Computed values

- hexagonal perovskite Ba$_3$MgSb$_2$O$_9$: DFT-r2SCAN hydrogenic donor binding energy 29.1 meV, hydrogenic donor radius 14.4 Å, effective static dielectric constant seen by a point charge 17.1
- Ga$_4$As$_3$P (P$\bar{4}$3m): DFT-r2SCAN hydrogenic donor binding energy 5.7 meV, hydrogenic donor radius 97.2 Å, effective static dielectric constant seen by a point charge 12.9
- Li2CdGeS4 (Pmn21): DFT-r2SCAN hydrogenic donor binding energy 84.8 meV, hydrogenic donor radius 11.6 Å, effective static dielectric constant seen by a point charge 7.4
- Ag$_2$CdSiTe$_2$Se$_2$ (P1): r2SCAN+rVV10 hydrogenic donor binding energy 19.9 meV, hydrogenic donor radius 34.7 Å, effective static dielectric constant seen by a point charge 10.5
- Mg$_2$HgS$_3$ (Cmc2$_1$): DFT-r2SCAN hydrogenic donor binding energy 54.3 meV, hydrogenic donor radius 14.6 Å, effective static dielectric constant seen by a point charge 9.2
- Na$_2$AgP (Cmcm): DFT-r2SCAN hydrogenic donor binding energy 25.8 meV, hydrogenic donor radius 17.7 Å, effective static dielectric constant seen by a point charge 15.8
- Zn2SnGeP4 (I-4): DFT-r2SCAN hydrogenic donor binding energy 22.6 meV, hydrogenic donor radius 25.2 Å, effective static dielectric constant seen by a point charge 12.6
- CaZnOS (P6$_3$mc): DFT-r2SCAN hydrogenic donor binding energy 44.5 meV, hydrogenic donor radius 15.7 Å, effective static dielectric constant seen by a point charge 10.3
- AlSiTe (R$\bar{3}$m): DFT-r2SCAN hydrogenic donor binding energy 227.0 meV, hydrogenic donor radius 3.56 Å, effective static dielectric constant seen by a point charge 8.8
- Na$_2$ZnSe$_2$ (Ibam): r2SCAN+rVV10 hydrogenic donor binding energy 35.6 meV, hydrogenic donor radius 20.5 Å, effective static dielectric constant seen by a point charge 9.9
- Cd2BeTe3 (Cmc21): r2SCAN+rVV10 hydrogenic donor binding energy 20.1 meV, hydrogenic donor radius 35.9 Å, effective static dielectric constant seen by a point charge 10.0
- MgCd$_3$Te$_4$ (Amm2): r2SCAN+rVV10 hydrogenic donor binding energy 18.8 meV, hydrogenic donor radius 40.3 Å, effective static dielectric constant seen by a point charge 9.5
- Cu$_2$CdGeTe$_2$S$_2$ (Pmn2$_1$): DFT-r2SCAN hydrogenic donor binding energy 11.3 meV, hydrogenic donor radius 51.9 Å, effective static dielectric constant seen by a point charge 12.2
- In3GaP4 (P-43m): r2SCAN+rVV10 hydrogenic donor binding energy 8.5 meV, hydrogenic donor radius 68.5 Å, effective static dielectric constant seen by a point charge 12.4
- ScInO$_3$ (Ibca): DFT-r2SCAN hydrogenic donor binding energy 37.9 meV, hydrogenic donor radius 14.3 Å, effective static dielectric constant seen by a point charge 13.2
- coesite (SiO$_2$): DFT-r2SCAN hydrogenic donor binding energy 327.8 meV, hydrogenic donor radius 4.5 Å, effective static dielectric constant seen by a point charge 5.1
- zincblende GaP (F$\bar{4}$3m): DFT-r2SCAN hydrogenic donor binding energy 37.5 meV, hydrogenic donor radius 16.5 Å, effective static dielectric constant seen by a point charge 11.4
- LaSe$_2$ (P2$_1$/c): r2SCAN+rVV10 hydrogenic donor binding energy 9.7 meV, hydrogenic donor radius 28.3 Å, effective static dielectric constant seen by a point charge 26.4
- Zn$_3$In$_2$Te$_6$ (C2): r2SCAN+rVV10 hydrogenic donor binding energy 15.6 meV, hydrogenic donor radius 40.2 Å, effective static dielectric constant seen by a point charge 11.5
- chalcopyrite CuGaTe$_2$ (I$\bar{4}$2d): r2SCAN+rVV10 hydrogenic donor binding energy 6.1 meV, hydrogenic donor radius 88.7 Å, effective static dielectric constant seen by a point charge 13.3
- Zn3SeS2 (Cc): DFT-r2SCAN hydrogenic donor binding energy 31.7 meV, hydrogenic donor radius 25.4 Å, effective static dielectric constant seen by a point charge 8.9
- Zn$_8$TeSe$_7$ (F$\bar{4}$3m): DFT-r2SCAN hydrogenic donor binding energy 19.1 meV, hydrogenic donor radius 38.6 Å, effective static dielectric constant seen by a point charge 9.7
- Al$_2$S$_3$ (R$\bar{3}$c): DFT-r2SCAN hydrogenic donor binding energy 37.9 meV, hydrogenic donor radius 13.2 Å, effective static dielectric constant seen by a point charge 14.3
- double perovskite Sr$_2$AlTaO$_6$: DFT-r2SCAN hydrogenic donor binding energy 54.8 meV, hydrogenic donor radius 5.5 Å, effective static dielectric constant seen by a point charge 23.3